| crystal | case | theory | Sc partial atomic charge (IAO) [e] | intrinsic atomic orbital charge on the ethylenediaminetetraacetate ligand [e] | IAO-derived charge of the aquo ligand [e] | max q_IAO(H) [e] |
|---|---|---|---|---|---|---|
| Sc(C10H12N2O8)(H2O)⁻ (aq) | distorted pentagonal bipyramidal, singlet, ligand bound by 2 amine N and 4 carboxyl O; ligand, in any protonation state: ethylenediaminetetraacetate | ωB97M-V/SMD//B3LYP-D4 with no outer waters | 1.30 | -2.49 | 0.19 | 0.434 |